First-principles data

Crystal & Space group & Method & Result \\
\hline
CaCoIrGe2 & I-4m2 & r²SCAN & Ge 4p orbital occupancy per atom 3.2; barycentre of the filled part of the Ge 4p band referenced to the Fermi energy -3.80 eV \\
monoclinic Ba$_{5}$YS$_{6}$ & C2/m & r²SCAN+rVV10 & Ba 5p orbital occupancy per atom 6.0; barycentre of the filled part of the Ba 5p band referenced to the Fermi energy -14.28 eV; Y 4d orbital occupancy per atom 1.8; S 3p orbital occupancy per atom 5.3; barycentre of the filled part of the S 3p band referenced to the Fermi energy -3.90 eV \\
monoclinic NaNb$_{2}$O$_{4}$(AsO$_{4}$) & P2$_{1}$/c & r²SCAN & O 2p orbital occupancy per atom 4.9; occupied O 2p band centre relative to the VBM -2.23 eV \\
tetragonal TiNi$_{4}$As$_{2}$ & P4$_{2}$/mnm & r²SCAN & Ti 3d orbital occupancy per atom 3.0; barycentre of the filled part of the Ti 3d band referenced to the Fermi energy -1.95 eV; Ni 3d orbital occupancy per atom 8.9; barycentre of the filled part of the Ni 3d band referenced to the Fermi energy -2.14 eV; As 4s orbital occupancy per atom 1.6; barycentre of the filled part of the As 4s band referenced to the Fermi energy -12.87 eV \\
C9H7N3 & P-1 & r²SCAN+rVV10 & C 2p orbital occupancy per atom 2.7; occupied C 2p band centre relative to the VBM -5.15 eV; H 1s orbital occupancy per atom 0.6; occupied H 1s band centre relative to the VBM -5.90 eV; N 2p orbital occupancy per atom 3.3; occupied N 2p band centre relative to the VBM -4.13 eV \\
tetragonal Ti$_{3}$Pt$_{4}$As$_{4}$ & I-42m & r²SCAN & As 4p orbital occupancy per atom 3.8; occupied As 4p band centre relative to the VBM -3.63 eV \\
tetragonal Bi$_{2}$CdO$_{2}$Se$_{2}$ & P4$_{2}$/nmc & r²SCAN & O 2p orbital occupancy per atom 4.9; occupied O 2p band centre relative to the VBM -3.79 eV; Se 4p orbital occupancy per atom 5.0; occupied Se 4p band centre relative to the VBM -1.70 eV \\
orthorhombic Nb$_{2}$Co$_{2}$Ga & Immm & r²SCAN & Nb 4d orbital occupancy per atom 4.2; barycentre of the filled part of the Nb 4d band referenced to the Fermi energy -2.50 eV; Co 3d orbital occupancy per atom 7.9; barycentre of the filled part of the Co 3d band referenced to the Fermi energy -2.13 eV; Ga 4s orbital occupancy per atom 1.1; barycentre of the filled part of the Ga 4s band referenced to the Fermi energy -7.61 eV \\
orthorhombic Y$_{11}$Co$_{4}$In$_{9}$ & Cmmm & r²SCAN & In 5p orbital occupancy per atom 2.3; barycentre of the filled part of the In 5p band referenced to the Fermi energy -2.21 eV \\
monoclinic Sc$_{3}$Ir$_{7}$Si$_{4}$ & C2/m & r²SCAN & Sc 3d orbital occupancy per atom 1.8; barycentre of the filled part of the Sc 3d band referenced to the Fermi energy -2.62 eV; Ir 5d orbital occupancy per atom 8.1; barycentre of the filled part of the Ir 5d band referenced to the Fermi energy -3.31 eV; Si 3p orbital occupancy per atom 2.9; barycentre of the filled part of the Si 3p band referenced to the Fermi energy -4.57 eV \\
cubic Ba$_{2}$YIrO$_{6}$ & Fm-3m & r²SCAN & O 2p orbital occupancy per atom 5.0; barycentre of the filled part of the O 2p band referenced to the Fermi energy -3.55 eV \\
orthorhombic MgTi$_{5}$Ir$_{6}$ & Immm & r²SCAN & Ti 3d orbital occupancy per atom 2.8; barycentre of the filled part of the Ti 3d band referenced to the Fermi energy -3.16 eV; Ir 5d orbital occupancy per atom 8.0; barycentre of the filled part of the Ir 5d band referenced to the Fermi energy -3.67 eV \\